According to hybrid DFT (HSE06), substitutional N on the O site in amorphous In-Ga-O (In:Ga = 1:2) (mean across 4 sites, local environment of the replaced O: 2 × In + 1 × Ga) (remark: a learned potential made the glass; not checked against measurements, and a related check on crystals missed; a single hole may be bound too weakly) has an effective U of the defect of 0.23 eV.
According to HISS, O_i in a-Ga-Zn-O (Ga:Zn = 1:1) (at a site where it rests at charge 0 as a peroxide ion, with O bonded to Ga at 1.98 Å, Zn at 2.15 Å, and O bonded to Ga at 1.92 Å, Zn at 1.98 Å, Zn at 2.15 Å) (remark: a learned potential made the glass; not checked against measurements, and a related check on crystals missed; a single hole may be bound too weakly; one site in one model) has an effective U of the defect of -1.32 eV.
At the hybrid DFT (HSE06) level, a Si dangling bond (backed by three C) near the interface of SiO2 on 4H-SiC(1-100) (0.4 Å into the 4H-SiC from interface 2) (remark: one site in one model; a nearby site is lower; a lower state of another sort isn't counted; this method failed its lab check) shows an effective correlation energy U (negative for negative-U behavior), charge state 0 of 0.46 eV.
According to hybrid DFT (HSE06), substitutional N on the O site in amorphous Ga-Zn-O (Ga:Zn = 2:1) (4-fold O site, pre-defect distances 1.85/2.03 Å to Ga and 2.12/2.15 Å to Zn) (remark: a learned potential made the glass; not checked against measurements, and a related check on crystals missed; a single hole may be bound too weakly; one site in one model; includes a lasting rearrangement of the glass) has an effective U of the defect of -0.47 eV.